With DFT-HSE06, we obtain for V_O in a-InGaZnO4 (cooling rate 3 K/ps) (168-atom sample no. 1) (remark: a learned potential made the glass; not checked against measurements; the RPA puts such levels lower in energy; corrected for the glass's own relaxation) a (+2/0) charge transition level below the conduction band minimum, between the most stable site of each charge state of -0.24 eV.